DFT results

The band of the bend of OH bonded to Sn (mixed with the bend of OH bonded to Si; one mode per cell) at the reacting site after the step Sn-O-H* + HfCl4 → Sn-O-HfCl3* + HCl (earlier: SnCl4 binds at O-H and loses Cl as HCl, then H2O replaces the grafted group's Cl with OH, releasing HCl (three times)) on α-cristobalite SiO2(101) with 4.9 single silanols per nm² (1.6 nm² cell) was studied in rev-vdW-DF2 (remark: not checked against measurements; the product may have lower forms), where its IIR per cell (E ⊥ surface) equals 10 km/mol.